Computed values

InGaZnO<sub>4</sub> in a low-density amorphous state at 5.24 g/cm³, O atom (bonded to 1 In and 2 Zn; to 1 In and 3 Zn without the defect; 3.81 Å from the defect) at interstitial H (charge -1; as H on metal; nearest metals In at 1.9 Å, In at 2.1 Å, Ga at 3.1 Å, Zn at 3.3 Å and Zn at 3.5 Å) / HSE06 on r2SCAN geometries (remark: such values missed their lab check; a learned potential made the glass; usually not the lowest form at this charge) / nuclear quadrupole coupling constant C_Q of ¹⁷O: 2.66 MHz